Compound  Symmetry  System  Method  Remark  Result
GeO6Si2  C2/c, monoclinic  CB electrons  HSE06 + SOC  -  absolute Seebeck coefficient S(T = 900 K) at doping level N = 1e+18 cm⁻³ -558 μV K⁻¹; absolute Seebeck coefficient S(T = 900 K) at doping level N = 1e+19 cm⁻³ -361 μV K⁻¹; absolute Seebeck coefficient S(T = 900 K) at doping level N = 1e+20 cm⁻³ -176 μV K⁻¹
LaLuO3  R-3  holes  HSE06 + SOC  -  absolute Seebeck coefficient S(T = 900 K) at doping level N = 1e+18 cm⁻³ 813 μV K⁻¹; absolute Seebeck coefficient S(T = 900 K) at doping level N = 1e+19 cm⁻³ 614 μV K⁻¹; absolute Seebeck coefficient S(T = 900 K) at doping level N = 1e+20 cm⁻³ 416 μV K⁻¹; absolute Seebeck coefficient S(T = 900 K) at doping level N = 1e+21 cm⁻³ 219 μV K⁻¹
calcium bismuth tantalate  Cmc21, orthorhombic  CB electrons  r2SCAN + SOC  -  absolute Seebeck coefficient S(T = 900 K) at doping level N = 1e+18 cm⁻³ -688 μV K⁻¹; absolute Seebeck coefficient S(T = 900 K) at doping level N = 1e+19 cm⁻³ -490 μV K⁻¹; absolute Seebeck coefficient S(T = 900 K) at doping level N = 1e+20 cm⁻³ -297 μV K⁻¹; absolute Seebeck coefficient S(T = 900 K) at doping level N = 1e+21 cm⁻³ -130 μV K⁻¹
AsAuS  Pca21, orthorhombic  hole transport  r2SCAN + SOC  The undoped crystal's own electrons and holes change the coefficient by 10 μV/K or more up to 10¹⁸ per cm³ at 600 K and up to 10¹⁹ at 900 K, and the second set's often at heavier doping and lower temperature too. Those values hang on the gap, and on giving electrons and holes the same relaxation time. r2SCAN usually makes a gap too narrow. HSE06 gives these bands a gap of 0.84 eV  absolute Seebeck coefficient S(T = 900 K) at doping level N = 1e+18 cm⁻³ 35 μV K⁻¹; absolute Seebeck coefficient S(T = 900 K) at doping level N = 1e+19 cm⁻³ 275 μV K⁻¹; absolute Seebeck coefficient S(T = 900 K) at doping level N = 1e+20 cm⁻³ 289 μV K⁻¹; absolute Seebeck coefficient S(T = 900 K) at doping level N = 1e+21 cm⁻³ 108 μV K⁻¹
yttrium scandium nitride (YScN2)  R-3m, rhombohedral  hole transport  r2SCAN + SOC  The undoped crystal's own electrons and holes change the coefficient by 10 μV/K or more up to 10¹⁹ per cm³ at 600 K and up to 10¹⁹ at 900 K, and the second set's often at heavier doping and lower temperature too. Those values, of which some even have their sign reversed, hang on the gap, and on giving electrons and holes the same relaxation time. r2SCAN usually makes a gap too narrow. HSE06 gives these bands a gap of 0.94 eV  absolute Seebeck coefficient S(T = 900 K) at doping level N = 1e+18 cm⁻³ -100 μV K⁻¹; absolute Seebeck coefficient S(T = 900 K) at doping level N = 1e+19 cm⁻³ 104 μV K⁻¹; absolute Seebeck coefficient S(T = 900 K) at doping level N = 1e+20 cm⁻³ 263 μV K⁻¹; absolute Seebeck coefficient S(T = 900 K) at doping level N = 1e+21 cm⁻³ 115 μV K⁻¹
lithium hexahydroxostannate  P21/c, monoclinic  CB electrons  r2SCAN + SOC  -  absolute Seebeck coefficient S(T = 900 K) at doping level N = 1e+18 cm⁻³ -547 μV K⁻¹; absolute Seebeck coefficient S(T = 900 K) at doping level N = 1e+19 cm⁻³ -350 μV K⁻¹; absolute Seebeck coefficient S(T = 900 K) at doping level N = 1e+20 cm⁻³ -168 μV K⁻¹
ordered Cu2Cd0.5Zn0.5SnS4  P-42m, tetragonal  hole transport  r2SCAN + SOC  The undoped crystal's own electrons and holes change the coefficient by 10 μV/K or more up to 10¹⁹ per cm³ at 600 K and up to 10²⁰ at 900 K, and the second set's often at heavier doping and lower temperature too. Those values, of which some even have their sign reversed, hang on the gap, and on giving electrons and holes the same relaxation time. r2SCAN usually makes a gap too narrow. HSE06 gives these bands a gap of 1.13 eV  absolute Seebeck coefficient S(T = 900 K) at doping level N = 1e+18 cm⁻³ -109 μV K⁻¹; absolute Seebeck coefficient S(T = 900 K) at doping level N = 1e+19 cm⁻³ 13 μV K⁻¹; absolute Seebeck coefficient S(T = 900 K) at doping level N = 1e+20 cm⁻³ 323 μV K⁻¹; absolute Seebeck coefficient S(T = 900 K) at doping level N = 1e+21 cm⁻³ 168 μV K⁻¹
SbSe3Si  R-3, rhombohedral  CB electrons  HSE06 + SOC  -  absolute Seebeck coefficient S(T = 900 K) at doping level N = 1e+18 cm⁻³ -504 μV K⁻¹; absolute Seebeck coefficient S(T = 900 K) at doping level N = 1e+19 cm⁻³ -336 μV K⁻¹; absolute Seebeck coefficient S(T = 900 K) at doping level N = 1e+20 cm⁻³ -202 μV K⁻¹; absolute Seebeck coefficient S(T = 900 K) at doping level N = 1e+21 cm⁻³ -106 μV K⁻¹
monopotassium phosphoramidate  P21/c, monoclinic  CB electrons  r2SCAN + SOC  -  absolute Seebeck coefficient S(T = 900 K) at doping level N = 1e+18 cm⁻³ -563 μV K⁻¹; absolute Seebeck coefficient S(T = 900 K) at doping level N = 1e+19 cm⁻³ -366 μV K⁻¹; absolute Seebeck coefficient S(T = 900 K) at doping level N = 1e+20 cm⁻³ -180 μV K⁻¹
bismuth oxysulfide  I4/mmm, tetragonal  CB electrons  HSE06 + SOC  -  absolute Seebeck coefficient S(T = 900 K) at doping level N = 1e+18 cm⁻³ -463 μV K⁻¹; absolute Seebeck coefficient S(T = 900 K) at doping level N = 1e+19 cm⁻³ -274 μV K⁻¹; absolute Seebeck coefficient S(T = 900 K) at doping level N = 1e+20 cm⁻³ -129 μV K⁻¹
F8Ge2Hf  C2/m, monoclinic  CB electrons  r2SCAN + SOC  -  absolute Seebeck coefficient S(T = 900 K) at doping level N = 1e+18 cm⁻³ -750 μV K⁻¹; absolute Seebeck coefficient S(T = 900 K) at doping level N = 1e+19 cm⁻³ -552 μV K⁻¹; absolute Seebeck coefficient S(T = 900 K) at doping level N = 1e+20 cm⁻³ -354 μV K⁻¹; absolute Seebeck coefficient S(T = 900 K) at doping level N = 1e+21 cm⁻³ -157 μV K⁻¹
hafnium titanium nickel arsenide (HfTi2Ni4As4)  Pm, monoclinic  CB electrons  r2SCAN + SOC  The undoped crystal's own electrons and holes change the coefficient by 10 μV/K or more up to 10²¹ per cm³ at 300 K, up to 10²¹ at 600 K and up to 10²¹ at 900 K, and the second set's often at heavier doping and lower temperature too. Those values hang on the overlap, and on giving electrons and holes the same relaxation time. r2SCAN can close a real gap. HSE06 gives these bands no gap  absolute Seebeck coefficient S(T = 900 K) at doping level N = 1e+18 cm⁻³ -1 μV K⁻¹; absolute Seebeck coefficient S(T = 900 K) at doping level N = 1e+19 cm⁻³ -1 μV K⁻¹; absolute Seebeck coefficient S(T = 900 K) at doping level N = 1e+20 cm⁻³ -3 μV K⁻¹; absolute Seebeck coefficient S(T = 900 K) at doping level N = 1e+21 cm⁻³ -22 μV K⁻¹